clean Si(111)-2×2 with adatoms, band of the Si-B stretch of BH2 bonded to Si (mixed with the motion of the slab's own bonds; one mode per cell) at the reacting site after the step BH3(g) → BH2* + H* (at an adatom and the nearest rest atom (bare Si and bare Si)), 1.5 nm² per periodic cell by rev-vdW-DF2 (remark: not checked against measurements; the product may have lower forms) → infrared intensity (per cell, field normal to the surface) 1.4 km/mol
wurtzite GaN alloyed with Ca and Ti at 25% and 25% of the cation sites, respectively, cell and ions relaxed to zero stress, one Ga₂₄Ca₁₂Ti₁₂N₄₈ SQS cell, single ferroelectric domain by DFT-r2SCAN (remark: not checked against measurements) → piezoelectric constant e33 1.42 C/m², piezoelectric constant e31 -0.44 C/m², piezoelectric constant e15 -0.24 C/m², piezoelectric constant e31,f of a clamped film -1.24 C/m²
amorphous In-Ga oxide (In:Ga = 1:2), O atom (bonded to 1 In and 2 Ga; 2.61 Å from the defect) at interstitial H (charge +1; as a hydroxyl; nearest metals Ga at 2.4 Å, Ga at 2.4 Å, Ga at 2.7 Å, Ga at 2.8 Å and Ga at 3.0 Å) by LAK on r2SCAN geometries (remark: such values missed their lab check; a learned potential made the glass; includes a lasting rearrangement of the glass) → quadrupole coupling C_Q of ¹⁷O 4.69 MHz
wurtzite aluminum nitride, H atom occupying a N lattice site (H_N), off-site H (H_i-vacancy-like), q = -1, spin moment 1 μB per defect, n_def = 1×10²⁰ cm⁻³, direction-averaged, carrier scattering not included by r2SCAN + T-matrix and Boltzmann transport (remark: this method missed its lab check on dopants that give free carriers; leaves out scattering by the defect's spin or reorientation; the change in the bonds probably reaches beyond the atoms calculated) → lattice thermal conductivity at 300 K (with only the defect's mass change) 325 W/(m K)
zircon-type ZrSiO₄, silicon–oxygen divacancy (V_Si–V_O), charge -2, atom: O with 2 Zr at 1.97 to 1.98 Å, 1.8 Å from the defect by r2SCAN ΔSCF (remark: such values missed their lab check) → core-level O 1s binding-energy shift (relative to the perfect crystal) -2.36 eV, initial-state part of the O 1s shift (relative to the perfect crystal) -1.64 eV, final-state (screening) part of the O 1s shift (relative to the perfect crystal) -0.72 eV
tetragonal dimolybdenum nitride (#141), random vacancies on the N sublattice, 12.0 defects per 100 lattice sites, i.e. 36% of the N sublattice by r2SCAN on PBEsol geometries (remark: the perfect host distorts too; even the perfect host changes shape in PBEsol, so it may not keep this structure; a cell changed shape, which a film might not allow) → rough share of the projected density of states at the Fermi level (on Mo) 98 %, rough share of the projected density of states at the Fermi level (on N) 2 %
second intermediate in the aqueous cleavage of the Si-Si bond of SiH2(OH)-SiH2SiH3 (a cluster model of silicon) by HF, 3 further explicit waters, etchant at 1 mol/L, associative path; at this point: with the bond broken and a new group on the center by ωB97M-V/SMD//B3LYP-D4 → intrinsic atomic orbital charge on the central Si 1.43 e, intrinsic atomic orbital charge on the leaving Si -0.32 e, Si-F Wiberg bond order (new bond) 0.59
the reaction CH3C(C)CHC(C)CH3* → CH3C(C)CH* + CH3CC* on Ru(0001) precovered with 2.0 CN per nm², 1.02 nm² cell by RPBE//rev-vdW-DF2 → activation barrier from the adsorbed reactant 1.43 eV, reverse activation barrier from the separately adsorbed products 1.02 eV, energy of the transition state less that on the clean surface, both relative to the gas 0.09 eV
capacitor at V = 0 (film: wurtzite Zn₀.₆₇Mg₀.₃₃O (0001), both electrodes: TaN (111) with Ta termination), 8 cation layers thick, ordered alloy with zigzag minority-cation chains, rock-salt TaN strained to match the film, single domain by PBEsol with a finer k-mesh on r2SCAN+rVV10 geometries (remark: the same calculation in HSE06 missed its lab check; an interface reacted; carriers spilled into the film in r2SCAN+rVV10, so barriers and fields reflect a pinned band edge, not the interface) → electron barrier (interface that the polarization points away from) -0.22 eV, electron barrier (interface that the polarization points toward) -0.63 eV, hole barrier (interface that the polarization points away from) 1.84 eV, hole barrier (interface that the polarization points toward) 2.26 eV
post-reaction complex of the gas-phase protolysis MoF₆ + H₂O₂ → Mo(OOH)F₅ + HF, 2S+1 = 1 by PBE0-D3(BJ)//ωB97X-D3(BJ) (remark: not checked against measurements) → enthalpy at 298 K relative to the separated reactants -41.6 kJ/mol
decomposition of surface-bound C₂H₅ to surface-bound CH₃CH and hydrogen adatom on Ni(111) by rev-vdW-DF2 (remark: not checked against measurements) → reaction energy (each species adsorbed separately) -0.27 eV
D022 NbPd₃ (#139), relaxed using the r2SCAN functional by PBEsol + Boltzmann transport with a constant mean free path (remark: the same calculation in r2SCAN missed its lab check) → apparent carrier density from the size of the mean Hall coefficient at 295 K 20.8 ×10²² cm⁻³, Hall mobility at 295 K per nm of mean free path 0.225 cm²/(V s)
CH₃CHCH* dissociation to CH₃CCH* + H* over the hexagonal MoSi₂(101̄1) surface with Si termination by rev-vdW-DF2 (remark: this method missed its lab check) → activation barrier from the adsorbed reactant 0.72 eV
the first intermediate in the aqueous cleavage of the Si-O bond of SiF3-OSi(OSiH3)3 (a cluster model of SiO2) by HF, 3 further explicit waters, etchant at 1 mol/L, associative path; at this point: adduct by ωB97M-V/SMD//B3LYP-D4 → Si-O Wiberg bond order (bond to the leaving group) 0.66, intrinsic atomic orbital charge on the central Si 2.06 e, intrinsic atomic orbital charge on the leaving O -1.01 e
CO overlayer on Rh(111), slab cell with a surface area of 1.01 nm² by optB88-vdW//rev-vdW-DF2 (remark: the surface itself rearranges; a forced packing, past saturation) → mean adsorption energy per adsorbate (negative if bound) (16.9 per nm²) -0.99 eV
bilayer of MoSSe (S-Mo-Se from the bottom) on MoSSe (Se-Mo-S from the bottom) in AbA BaB stacking, stacking notation starts at the bottom, capitals mark anions by r2SCAN+rVV10 (remark: not checked against measurements) → valence band maximum relative to the vacuum above (at Γ) -4.919 eV, share of the valence band maximum on layer 1 from the bottom 50 %, share of the valence band maximum on layer 2 from the bottom 50 %, conduction band minimum relative to the vacuum above (at K) -3.830 eV, share of the conduction band minimum on layer 1 from the bottom 50 %, share of the conduction band minimum on layer 2 from the bottom 50 %